First-principles data

| crystal | symmetry | theory | largest DMFT instantaneous on-site magnetic moment (z component) [Bohr magnetons] | largest PM-state long-lived site magnetic moment along one axis calculated with DMFT [Bohr magnetons] | energy gap from paramagnetic DMFT [eV] |
|---|---|---|---|---|---|
| strontium vanadium nitride SrVN2 | P4/nmm | PBEsol+DMFT at 600 K, paramagnetic | 1.71 | 0.87 | 0.0 |
| KBa2RuNb2O9 | P-3m1 | PBEsol+DMFT at 600 K, paramagnetic | 1.40 | 0.85 | 0.0 |